Simulation summary

[DFT (PBEsol)] kesterite-type Cu2ZnSnS4: a = 5.382 angstrom, unit-cell parameter c = 10.77 angstrom, theoretical density = 4.678 g/cm3, average nearest-neighbor distance = 2.306 angstrom, shortest S–X distance (X in the first shell) = 2.280 angstrom, distance from S to its farthest first-shell neighbor = 2.442 angstrom; vs observed: a = 5.427 Å (tetragonal), density 4.564 g/cm³ (kesterite, 300 K, X-ray)
[DFT (PBE)] PtNi3Si4 [P21], +4.5% uniaxial strain along [001]: a = 5.229 angstrom, unit cell dimension b = 5.665 angstrom, unit-cell parameter c = 7.108 angstrom, theoretical density = 7.627 g/cm3, average nearest-neighbor distance = 2.326 angstrom, shortest Si–X distance (X in the first shell) = 2.274 angstrom
[DFT (PBEsol)] Al2AsSb [No. 115], -1% [110] uniaxial strain: a = 4.170 angstrom, unit-cell parameter c = 5.938 angstrom, theoretical density = 4.031 g/cm3, average nearest-neighbor distance = 2.529 angstrom, shortest Sb–X distance (X in the first shell) = 2.625 angstrom, distance from Sb to its farthest first-shell neighbor = 2.625 angstrom
[DFT (PBE)] In2SbAs [No. 115], +3% [001] uniaxial strain: a = 4.497 angstrom, unit-cell parameter c = 13.17 angstrom, theoretical density = 5.315 g/cm3, average nearest-neighbor distance = 2.771 angstrom, shortest Sb–X distance (X in the first shell) = 2.851 angstrom, distance from Sb to its farthest first-shell neighbor = 2.855 angstrom
[DFT (r2SCAN)] Ba3P [No. 193]: a = 8.207 angstrom, unit-cell parameter c = 8.096 angstrom, theoretical density = 3.115 g/cm3, average nearest-neighbor distance = 3.141 angstrom, shortest Ba–X distance (X in the first shell) = 3.141 angstrom, distance from Ba to its farthest first-shell neighbor = 3.141 angstrom
[DFT (PBEsol)] AlTaO4 [No. 115], at a pressure of 3 GPa: a = 3.374 angstrom, unit-cell parameter c = 5.069 angstrom, theoretical density = 7.823 g/cm3, average nearest-neighbor distance = 1.906 angstrom, smallest separation between any aluminum atom and another atom = 1.905 angstrom; vs observed: AlTaO4 (alumotantite, Pbcn) at ambient pressure: density 7.47 g/cm³
[DFT (r2SCAN)] HfZrW2Mo2 [No. 44], at a pressure of 3 GPa: a = 5.322 angstrom, unit cell dimension b = 5.368 angstrom, unit-cell parameter c = 7.559 angstrom, theoretical density = 12.76 g/cm3, average nearest-neighbor distance = 2.820 angstrom, shortest W–X distance (X in the first shell) = 2.672 angstrom
[DFT (PBEsol)] Sr2Ga3Al5 [No. 3], -2.4% [001] uniaxial strain: a = 6.200 angstrom, unit cell dimension b = 6.277 angstrom, unit-cell parameter c = 6.155 angstrom, theoretical density = 4.080 g/cm3, average nearest-neighbor distance = 2.723 angstrom, shortest Ga–X distance (X in the first shell) = 2.495 angstrom